Calculated properties

| Compound | Symmetry | System | experiment | Theory | Remark | Result |
|---|---|---|---|---|---|---|
| Sc<sub>2</sub>BiTe | R3m | neutral missing tellurium atom, 28-atom supercell, elemental reference states | - | HSE06 | doubtful: it includes the strain energy of another functional's geometry | formation energy 4.04 eV |
| TiTaCu2Ge4 | P4mm | neutral Ge vacancy (next to 4 Ge, 2 Ta and 2 Ti), 32-atom cell, from the pure elements | - | PET-MAD-S 1.6 (machine-learned potential) | - | formation energy 0.81 eV |
| Ag2HgSnSe4 | Pmn21 | - | - | MS-PBEl | - | theoretical gap between filled and empty levels 0.000 eV |
| Fe<sub>4</sub>CoNi<sub>3</sub> | I4/mmm | - | - | r2SCAN+rVV10 | - | net spin moment of the cell 60.97 μB; largest spin moment on one atom 2.983 μB |
| In<sub>3</sub>Al<sub>2</sub>P<sub>2</sub>As<sub>3</sub> | Imm2 | (100) surface, 8.2 Å thick film | - | HSE06 | - | electron affinity 3.80 eV |
| LaPdGa2Al4 | P4/mmm | neutral Ga-on-Al antisite, 32-atom cell, from the pure elements | - | PET-OMat-S (machine-learned potential) | - | formation energy 0.17 eV |
| Ti<sub>5</sub>AlSn<sub>2</sub> | I4/mcm | - | - | PBEsol | - | formation energy -0.42 eV/atom |
| In6TeO12 | R-3 | S substituting for O (2-fold site), 4.17% S | - | TASK | - | median energy of the optical transitions 9.856 eV |
| CuZrP<sub>2</sub> | P4/nmm | (100) surface, 8.9 Å thick film | - | LDA | doubtful | density of states within about 0.2 eV of the Fermi level 0.385 states/eV per atom |
| Ti<sub>3</sub>RhPt<sub>2</sub> | P4/mmm | (101) surface, 10.9 Å thick film | - | mBEEF | - | work function 4.45 eV |
| VMo<sub>8</sub> | I4/mmm | (100) surface, 9.3 Å thick film | - | HSE06 | - | density of states within about 0.2 eV of the Fermi level 0.637 states/eV per atom |
| SrSc<sub>4</sub>Zn<sub>5</sub> | P4/mmm | - | - | PET-OMat-S (machine-learned potential) | - | formation energy -0.31 eV/atom |
| Sc3AsSe2 | C2/m | - | - | HSE03 | - | density of states within about 0.4 eV of the Fermi level 0.417 states/eV per atom |
| Ti5MnIr6 | P2/m | Hf substituting for Ti (next to 8 Ir and 4 Ti), 1 in 10 | - | r²SCAN | not the ground state | substitution energy 0.13 eV |
| GeSe<sub>2</sub> | I-42d | neutral selenium-on-germanium antisite, supercell of 30 atoms, under germanium-rich conditions | - | r²SCAN | - | formation energy 2.96 eV |
| Sc<sub>3</sub>SiC | Pm-3m | indium-on-silicon substitution, In doping level: 25% | - | r²SCAN | - | density of states within about 0.4 eV of the Fermi level 0.355 states/eV per atom |
| Sc<sub>3</sub>CoCu<sub>2</sub> | Cmmm | - | - | HSE06 | - | density of states within about 0.4 eV of the Fermi level 0.560 states/eV per atom; spin polarisation near the Fermi level -2.71 %; largest spin moment on one atom 1.589 μB |
| MgGa<sub>3</sub> | Pm-3m | neutral missing magnesium atom, supercell of 32 atoms, under gallium-rich conditions | - | HSE06 | doubtful: it includes the strain energy of another functional's geometry | formation energy 0.09 eV |
| CaPt<sub>3</sub>Si | I4mm | (100) surface, 8.0 Å thick film | - | HSE06 | doubtful | density of states within about 0.2 eV of the Fermi level 0.323 states/eV per atom |
| SrMoO<sub>4</sub> | I4<sub>1</sub>/amd | - | SrMoO4 (scheelite, I41/a): refractive index = 1.94 (single crystal) | HSE06+BSE | - | binding energy of the lowest direct exciton 2.118 eV; energy of the lowest bright exciton 3.749 eV; refractive index at 589 nm with excitons 1.852 |
| Ti<sub>2</sub>Cr | I4/mmm | - | - | TM | doubtful: it includes the strain energy of another functional's geometry | formation energy 0.09 eV/atom |
| Cs<sub>2</sub>NpBr<sub>6</sub> | Fm-3m | chlorine-on-bromine substitution, substitution level 1/24 | - | r²SCAN | not the ground state | net spin moment of the cell 12 μB; largest spin moment on one atom 3.316 μB |
| NiTiO3 | R3c | As substituting for O, 1 in 24 | - | HSE06 | not the ground state | substitution energy 7.40 eV |
| Ti<sub>2</sub>SiAs<sub>3</sub> | P-4m2 | neutral missing arsenic atom (8-fold site), calculated in a cell of 48 atoms | - | OFR2 | - | density of states within about 0.4 eV of the Fermi level 0.363 states/eV per atom |
| CsCrP<sub>2</sub>S<sub>7</sub> | C2 | chlorine-on-sulfur substitution (site 1 of 4), substitution level 1/28 | - | LDA | doubtful: it includes the strain energy of another functional's geometry | substitution energy 0.39 eV |
| NbCr7 | C2/m | - | - | PBEsol | - | volume 12.0 Å³/atom |
| TiRbCs2F6 | I4/m | O dopant on a F site (O_F) (6-fold site), 1-in-18 replacement | - | r²SCAN | - | lattice constant a 6.533 Å; lattice constant c 9.321 Å; mean distance from the doped site to its nearest neighbour 1.707 Å; change in volume per atom -0.563 % |
| Sn2Ge3S2Se3 | Cm | neutral Ge-on-Se antisite (site 3 of 3), 30-atom cell | - | HSE06 | - | theoretical gap between filled and empty levels 0.000 eV |
| Sc7Co2Se2 | Imm2 | - | - | HSE06 | - | density of states within about 0.4 eV of the Fermi level 0.482 states/eV per atom |
| Mn<sub>2</sub>Ge | I4/mmm | (001) surface, 12.3 Å thick film | - | LDA | doubtful: it includes the strain energy of another functional's geometry | surface energy 1.33 J/m2 |
| Hf<sub>2</sub>SnSSe<sub>5</sub> | Cm | freestanding sheet, 2 layers thick | - | SCAN+rVV10 | - | electron affinity 5.67 eV |
| Y<sub>8</sub>SiAs<sub>4</sub>S<sub>3</sub> | R-3m | neutral sulfur-on-arsenic antisite (site 1 of 2), calculated in a cell of 32 atoms | - | r²SCAN | - | density of states within about 0.4 eV of the Fermi level 0.254 states/eV per atom |